[DFT-HSE06] CaMnSi2O6 [R-3, #148], -1% strain applied along the [11-20] axis: largest spin moment on one atom = 4.484 μB, energy relative to the unstrained cell = 0.461 meV/atom, uniaxial stress, positive in tension = -1.152 GPa
[DFT-PBEsol] VZn3 [Fm-3m, #225] (remark: doubtful: differences from other cells or methods may come from unequal k-meshes, smearings or other settings): largest spin moment on one atom = 2.002 μB
[DFT-HSE06] Ni2VPO7 [Cm]: largest spin moment on one atom = 1.762 μB
[rSCAN] fluorite-type CrO2 [Fm-3m]: largest spin moment on one atom = 2.142 μB
[DFT-r2SCAN] NaLaVO4 [P4/nmm, #129], under uniaxial strain of -2.25% in the [001] direction, other dimensions fixed (remark: not the ground state): largest spin moment on one atom = 0.762 μB, energy relative to the unstrained cell = 3.379 meV/atom, uniaxial stress, positive in tension = -3.862 GPa
[optB88-vdW+U] MgVI4 [R-3m, #166], +2.4% strain applied along the [11-20] axis: largest spin moment on one atom = 2.736 μB
[LDA+U] KGdTe2 [R-3m, #166]: largest spin moment on one atom = 6.897 μB
[DFT-r2SCAN] NiGaF6 [R-3, #148]: largest spin moment on one atom = 2.248 μB
[mBEEF] Gd6TeO12 [R-3, #148]: largest spin moment on one atom = 6.820 μB
[DFT-r2SCAN] FrRuF6 [R-3m]: largest spin moment on one atom = 1.841 μB
[DFT-HSE06] CaCrOSe [Pmn2_1, #31] (remark: doubtful: it relaxed to a cell whose proportions differ from the given one's by over 8%): largest spin moment on one atom = 3.034 μB
[PBEsol+SOC] NaIrF6 [R-3, #148]: largest spin moment on one atom = 0.734 μB, largest orbital moment on one atom, in size = 0.289 μB
[rev-vdW-DF2+U] M'-type GdTaO4, -2% biaxial strain parallel to (001): largest spin moment on one atom = 6.841 μB
[DFT-r2SCAN] Cs2MoOBr5 [I4mm, #107], +1.5% biaxial strain parallel to (001): largest spin moment on one atom = 0.477 μB, energy relative to the unstrained cell = 0.698 meV/atom, mean in-plane stress, positive in tension = 0.207 GPa
[WC] BaMnWO6 [P312, #149], -2% strain applied along the [11-20] axis: largest spin moment on one atom = 2.628 μB
[r2SCAN+D3(BJ)] VBrCl [P3m1, #156] (remark: not the ground state): largest spin moment on one atom = 2.650 μB